Computed values

formula, space group, case, theory, ω at 50% κ_ph accumulation [cm-1], ω at 90% κ_ph accumulation [cm-1]
MnBa2O3, C2/c, absolute temperature 300 K, r2SCAN+U, 41, 126
Ag2LaO4, C2/c, absolute temperature 600 K, r2SCAN meta-GGA, 55, 130
2H-WS2, P6_3/mmc, absolute temperature 300 K, r2SCAN+rVV10, 104, 142
α-BeO, -, absolute temperature 600 K, r2SCAN meta-GGA, 400, 570
Mn2Tl2O7, Fd-3m, absolute temperature 300 K, r2SCAN+U, 55, 397
Bi2CaBa2, Cmc2_1, absolute temperature 300 K, r2SCAN+rVV10, 25, 57
MgSiO3, Pbcn, absolute temperature 300 K, r2SCAN meta-GGA, 108, 326
Nd2O4, C2/m, absolute temperature 300 K, r2SCAN meta-GGA, 71, 164
CsAlF4·2H2O, C2/c, absolute temperature 300 K, r2SCAN meta-GGA, 45, 349
MnSeO4, Cmcm, absolute temperature 600 K, r2SCAN+U, 65, 190
MgCa3O4, Cmmm, absolute temperature 300 K, r2SCAN meta-GGA, 93, 316
ScCuS2, P3m1, absolute temperature 300 K, r2SCAN meta-GGA, 44, 136
BeCdTe2, Pmc2_1, absolute temperature 600 K, r2SCAN+rVV10, 31, 91
MnSr2SbO6, I4/m, absolute temperature 300 K, r2SCAN+U, 67, 282
AgYSrSe3, P2_1/m, absolute temperature 300 K, r2SCAN+rVV10, 32, 123
GeAs2O7, P-1, absolute temperature 600 K, r2SCAN meta-GGA, 64, 218
SrRuSbO6, P312, at 300 K, r2SCAN meta-GGA, 72, 184
MgMn2P2O8, P-1, absolute temperature 300 K, r2SCAN+U, 65, 183
Gd2BaTe4, Pnma, absolute temperature 600 K, r2SCAN+rVV10, 31, 80
half-Heusler BiCoHf, -, absolute temperature 600 K, r2SCAN meta-GGA, 79, 128
V2OF5, P1, absolute temperature 600 K, r2SCAN+U, 86, 288
Li6TeO6, R-3, at 300 K, r2SCAN meta-GGA, 64, 235
Cr3NiS6, R-3, absolute temperature 600 K, r2SCAN meta-GGA, 69, 139
In2NiSe4, P1, absolute temperature 300 K, r2SCAN+rVV10, 35, 67
melilite-type Be2La2GeO7, -, absolute temperature 300 K, r2SCAN meta-GGA, 54, 136
D022 Al3Ti, I4/mmm, absolute temperature 300 K, r2SCAN meta-GGA, 210, 291
Al2Si4O12, P-1, absolute temperature 600 K, r2SCAN+rVV10, 114, 325
Ca2PI, R-3m, absolute temperature 600 K, r2SCAN+rVV10, 60, 221
YSc3B4O12, P-1, absolute temperature 300 K, r2SCAN meta-GGA, 93, 241
AlMgGd3S7, P6_3, absolute temperature 600 K, r2SCAN meta-GGA, 36, 137
BaCo3P4O14, P2_1/c, absolute temperature 300 K, r2SCAN+U, 54, 170
johachidolite (AlCaB3O7), -, absolute temperature 600 K, r2SCAN meta-GGA, 160, 680